Crystal	Symmetry	Method	Result
CrWLa$_{2}$C$_{3}$	Cm	r²SCAN	stiffness coefficient c$_{46}$ -4.6 GPa
WBa$_{2}$O$_{3}$F$_{4}$	Cc	r²SCAN	stiffness coefficient c$_{46}$ 2.3 GPa
Nb5Mn	P4/mmm	r²SCAN	stiffness coefficient c$_{11}$ 199 GPa; stiffness coefficient c$_{12}$ 108 GPa; stiffness coefficient c$_{13}$ 116 GPa; stiffness coefficient c$_{33}$ 223 GPa; stiffness coefficient c$_{44}$ 19.9 GPa; stiffness coefficient c$_{66}$ 14.8 GPa
N$_{2}$H$_{8}$TiP$_{4}$O$_{13}$	P$\bar{1}$	r2SCAN+rVV10	stiffness coefficient c$_{11}$ 97.5 GPa; stiffness coefficient c$_{12}$ 19.7 GPa; stiffness coefficient c$_{13}$ 17.6 GPa; stiffness coefficient c$_{22}$ 84.5 GPa; stiffness coefficient c$_{23}$ 9.6 GPa; stiffness coefficient c$_{33}$ 40.8 GPa
ZnFe$_{2}$Zr$_{8}$	C2/m	r²SCAN	stiffness coefficient c$_{44}$ 39.0 GPa; stiffness coefficient c$_{55}$ 24.2 GPa; stiffness coefficient c$_{66}$ 41.7 GPa; stiffness coefficient c$_{15}$ -2.1 GPa; stiffness coefficient c$_{25}$ -6.9 GPa; stiffness coefficient c$_{35}$ -3.8 GPa
Sr3CaRh	C2221	r2SCAN+rVV10	stiffness coefficient c$_{11}$ 40.8 GPa; stiffness coefficient c$_{12}$ 7.9 GPa; stiffness coefficient c$_{13}$ 12.3 GPa; stiffness coefficient c$_{22}$ 29.8 GPa; stiffness coefficient c$_{23}$ 7.1 GPa; stiffness coefficient c$_{33}$ 35.1 GPa
cesium hexafluoroaurate (CsAuF$_{6}$)	R$\bar{3}$	r²SCAN	stiffness coefficient c$_{15}$ -0.6 GPa
La2SbS5	Pbam	r²SCAN	stiffness coefficient c$_{11}$ 108 GPa; stiffness coefficient c$_{12}$ 40.0 GPa; stiffness coefficient c$_{13}$ 63.2 GPa; stiffness coefficient c$_{22}$ 126 GPa; stiffness coefficient c$_{23}$ 55.1 GPa; stiffness coefficient c$_{33}$ 161 GPa
Sr3Ca5Mn3Fe5O24	P1	r2SCAN+U	stiffness coefficient c$_{45}$ 0.8 GPa; stiffness coefficient c$_{46}$ -0.1 GPa; stiffness coefficient c$_{56}$ 0.5 GPa
spinel-type Al$_{2}$HgSe$_{4}$	-	r²SCAN	stiffness coefficient c$_{11}$ 87.3 GPa; stiffness coefficient c$_{12}$ 62.4 GPa; stiffness coefficient c$_{44}$ 45.9 GPa
Pt$_{2}$SrS$_{4}$	P2$_{1}$/m	r²SCAN	stiffness coefficient c$_{44}$ 15.6 GPa; stiffness coefficient c$_{55}$ 26.1 GPa; stiffness coefficient c$_{66}$ 24.8 GPa; stiffness coefficient c$_{15}$ -9.3 GPa; stiffness coefficient c$_{25}$ -15.3 GPa; stiffness coefficient c$_{35}$ 0.0 GPa
GaBiSr$_{2}$S$_{5}$	Cmc2$_{1}$	r2SCAN+rVV10	stiffness coefficient c$_{11}$ 109 GPa; stiffness coefficient c$_{12}$ 32.4 GPa; stiffness coefficient c$_{13}$ 35.2 GPa; stiffness coefficient c$_{22}$ 71.5 GPa; stiffness coefficient c$_{23}$ 41.2 GPa; stiffness coefficient c$_{33}$ 69.4 GPa
cubic gadolinium aluminate	-	r²SCAN	stiffness coefficient c$_{11}$ 401 GPa; stiffness coefficient c$_{12}$ 132 GPa; stiffness coefficient c$_{44}$ 167 GPa
Y2Mg3Zn2	C2/m	r²SCAN	stiffness coefficient c$_{11}$ 49.9 GPa; stiffness coefficient c$_{12}$ 49.8 GPa; stiffness coefficient c$_{13}$ 40.5 GPa; stiffness coefficient c$_{22}$ 72.9 GPa; stiffness coefficient c$_{23}$ 43.6 GPa; stiffness coefficient c$_{33}$ 76.1 GPa
Pb$_{3}$FeF$_{9}$·H$_{2}$O	P$\bar{1}$	r2SCAN+U	stiffness coefficient c$_{45}$ -4.3 GPa; stiffness coefficient c$_{46}$ -0.4 GPa; stiffness coefficient c$_{56}$ 4.5 GPa
Mo$_{3}$WNb	C2/m	r²SCAN	stiffness coefficient c$_{46}$ -3.2 GPa